{"formula": "GeHf₂V₃", "sg": "P6₃/mmc, no. 194", "xc": "r²SCAN", "nearest neighbours (V–V) [Å]": 2.46, "nearest neighbours (V–Ge) [Å]": 2.65, "nearest neighbours (Hf–V) [Å]": 2.97}
{"formula": "Co₃FePt", "sg": "P2₁/m, no. 11", "xc": "r²SCAN", "nearest neighbours (Co–Co) [Å]": 2.44, "nearest neighbours (Fe–Co) [Å]": 2.45, "nearest neighbours (Co–Pt) [Å]": 2.55}
{"formula": "Sr2Au3As", "sg": "Fmmm", "xc": "r²SCAN", "nearest neighbours (Au–As) [Å]": 2.59, "nearest neighbours (Sr–Au) [Å]": 3.33}
{"formula": "AsF5", "sg": "I4/m", "xc": "r2SCAN+rVV10", "nearest neighbours (As–F) [Å]": 1.69}
{"formula": "La2Rh3PdSi4", "sg": "P-4m2", "xc": "r²SCAN", "nearest neighbours (Rh–Si) [Å]": 2.44, "nearest neighbours (Pd–Si) [Å]": 2.48, "nearest neighbours (La–Si) [Å]": 3.20}
{"formula": "Ca2Rh2Zn3", "sg": "C2/m", "xc": "r²SCAN", "nearest neighbours (Rh–Zn) [Å]": 2.53, "nearest neighbours (Ca–Rh) [Å]": 2.90}
{"formula": "AsBrEuO₂", "sg": "P2₁/m, no. 11", "xc": "r²SCAN", "nearest neighbours (As–O) [Å]": 1.76, "nearest neighbours (Eu–O) [Å]": 2.47, "nearest neighbours (Eu–Br) [Å]": 3.05}
{"formula": "Ba₃Mg₃Zn₈", "sg": "Immm, no. 71", "xc": "r²SCAN", "nearest neighbours (Zn–Zn) [Å]": 2.74, "nearest neighbours (Mg–Zn) [Å]": 2.86, "nearest neighbours (Ba–Zn) [Å]": 3.33}
{"formula": "S₂Se₂Te₃Y₄", "sg": "C2/m, no. 12", "xc": "r2SCAN+rVV10", "nearest neighbours (Y–S) [Å]": 2.73, "nearest neighbours (Te–Te) [Å]": 2.79, "nearest neighbours (Y–Se) [Å]": 2.79, "nearest neighbours (Y–Te) [Å]": 3.08}
{"formula": "MnPb₄S₅", "sg": "I4, no. 79", "xc": "r2SCAN+rVV10", "nearest neighbours (Mn–S) [Å]": 2.53, "nearest neighbours (Pb–S) [Å]": 2.82}
{"formula": "PtRh₆W", "sg": "C2/m, no. 12", "xc": "r²SCAN", "nearest neighbours (Rh–Rh) [Å]": 2.65, "nearest neighbours (W–Rh) [Å]": 2.67, "nearest neighbours (Rh–Pt) [Å]": 2.72}
{"formula": "Bi₅CaIn₂", "sg": "I4/mmm, no. 139", "xc": "r2SCAN+rVV10", "nearest neighbours (Bi–Bi) [Å]": 3.39, "nearest neighbours (Ca–Bi) [Å]": 3.39, "nearest neighbours (In–Bi) [Å]": 3.39}
{"formula": "Na2EuF6", "sg": "Amm2", "xc": "r²SCAN", "nearest neighbours (Eu–F) [Å]": 2.22, "nearest neighbours (Na–F) [Å]": 2.25}
{"formula": "BiGa₂In₃", "sg": "Pn3̄m, no. 224", "xc": "r²SCAN", "nearest neighbours (Ga–Bi) [Å]": 2.98, "nearest neighbours (In–Ga) [Å]": 2.98}
{"formula": "Ag₆Au₆Ba", "sg": "Immm, no. 71", "xc": "r²SCAN", "nearest neighbours (Ag–Ag) [Å]": 2.76, "nearest neighbours (Au–Au) [Å]": 2.77, "nearest neighbours (Ag–Au) [Å]": 2.79, "nearest neighbours (Ba–Ag) [Å]": 3.43}
{"formula": "Ir₄La₈Sr", "sg": "C2/m, no. 12", "xc": "r²SCAN", "nearest neighbours (La–Ir) [Å]": 2.87, "nearest neighbours (Sr–La) [Å]": 4.26}
{"formula": "BaPdSb", "sg": "P6̄m2, no. 187", "xc": "r2SCAN+rVV10", "nearest neighbours (Pd–Sb) [Å]": 2.64, "nearest neighbours (Ba–Pd) [Å]": 3.60}
{"formula": "LaZn11Ge", "sg": "C2/m", "xc": "r²SCAN", "nearest neighbours (Zn–Zn) [Å]": 2.50, "nearest neighbours (Zn–Ge) [Å]": 2.65, "nearest neighbours (La–Zn) [Å]": 3.20}
{"formula": "SrIn2CrBr6", "sg": "P-1", "xc": "r2SCAN+U+rVV10", "nearest neighbours (Cr–Br) [Å]": 2.54, "nearest neighbours (Sr–Br) [Å]": 3.00, "nearest neighbours (In–Br) [Å]": 3.16}
{"formula": "InLiO₄Pt", "sg": "Imma, no. 74", "xc": "r²SCAN", "nearest neighbours (Li–O) [Å]": 1.94, "nearest neighbours (Pt–O) [Å]": 2.03, "nearest neighbours (In–O) [Å]": 2.16}
{"formula": "AgNiSc₃", "sg": "Fmmm, no. 69", "xc": "r²SCAN", "nearest neighbours (Ag–Ag) [Å]": 2.60, "nearest neighbours (Sc–Ni) [Å]": 2.64}
{"formula": "IrSnTcTi", "sg": "F4̄3m, no. 216", "xc": "r²SCAN", "nearest neighbours (Tc–Sn) [Å]": 2.73, "nearest neighbours (Ti–Ir) [Å]": 2.73, "nearest neighbours (Ti–Tc) [Å]": 2.73}
{"formula": "L21 Co₂SiV", "xc": "r²SCAN", "nearest neighbours (Co–Si) [Å]": 2.44, "nearest neighbours (Co–V) [Å]": 2.44}
{"formula": "Hf5Zr5Sn6", "sg": "Amm2", "xc": "r²SCAN", "nearest neighbours (Hf–Hf) [Å]": 2.88, "nearest neighbours (Hf–Sn) [Å]": 2.90, "nearest neighbours (Zr–Sn) [Å]": 2.90}